Calculated properties

1. Rh3In (space group P63/mmc): DFT-PBEsol volume per atom 14.9 Å³ per atom
2. CaTiSnO5 (space group C2/c): MACE-MPA-0 (machine-learned potential) (remark: doubtful: it relaxed to a cell whose proportions differ from the given one's by over 8%) volume per atom 14.5 Å³ per atom
3. Ta3B4 (space group Immm): DFT-r2SCAN E_form -0.82 eV/atom
4. HgZn3Se2Te2 (space group Cm): DFT-PBEsol (remark: doubtful: the gap is so narrow that the bands may be crossed or inverted) calculated direct band gap 0.090 eV
5. Hf2CoZnGe2 (space group P3m1): MACE-MPA-0 (machine-learned potential) bulk elastic modulus 140 GPa
6. PbSnSTe (space group P2/m): DFT-PBEsol volume per atom 28.2 Å³ per atom
7. ordered Ge0.75Sn0.25 (space group P3m1): DFT-PBEsol E_form 0.06 eV/atom
8. HgB2C8N8 (space group P-3m1): HSE06+D3(BJ) E_form 0.40 eV/atom
9. CdGaAsTe (space group R3m): DFT-PBEsol density of states within about 0.2 eV of the Fermi energy 0.051 states/eV per atom
10. delafossite CuInO2 (space group R-3m): DFT-HSE06 calculated direct band gap 2.617 eV
11. AgInSeS (space group Pm): DFT-r2SCAN calculated VBM–CBM gap 0.00 eV
12. In4AsN2P (space group Cm): DFT-HSE06 ΔE_mix vs. Cm In4N3P and Cm In4As3P 100.3 meV atom⁻¹
13. CaAl2Si2-type BaMg2As2 (space group P-3m1): PBEsol on HSE06 bands with spin–orbit coupling directionally averaged electron mobility at 300 K 77.34 cm²/(V s), basal-plane component of the electron mobility tensor at 300 K 99.66 cm²/(V s), mobility of electrons parallel to the c axis at T = 300 K 32.69 cm²/(V s), μh (300 K, directional average) 69.52 cm²/(V s), in-plane (ab) hole mobility at 300 K 78.33 cm²/(V s), μh along c at 300 K 51.91 cm²/(V s)
14. ordered BaS0.25Se0.75 (space group P4/mmm): DFT (LDA) c13 14.30 GPa, c33 107.7 GPa, c44 16.44 GPa, VRH Poisson's ratio 0.264, polycrystalline longitudinal sound velocity 3.954 km s⁻¹, polycrystalline transverse sound velocity 2.238 km s⁻¹
15. Fe3Cu (space group P63/mmc): SevenNet-l3i5 (machine-learned potential) lowest zone-center optical phonon frequency (negative if imaginary) 76.52 cm^-1
16. ZrCoAs (space group F-43m): TASK (remark: doubtful) conduction-band effective mass 2.14 m₀